DFT results

[r2SCAN] amorphous InGaZnO4, Zn atom (bonded to 4 O; 3.95 Å from the defect) at an O vacancy holding two H (charge 0; as two H on metals; the missing O was bonded to 2 In, 1 Ga and 1 Zn; nearest metals In at 2.1 Å, Zn at 2.2 Å, Ga at 2.3 Å, In at 2.6 Å and Zn at 3.0 Å) (remark: not checked against measurements; a learned potential made the glass; with the core hole its sign may differ): ΔEB(Zn 1s, initial state) with respect to the pristine-film Zn average = -0.31 eV, defect-induced initial-state shift in the Zn 1s binding energy of the same atom = -0.33 eV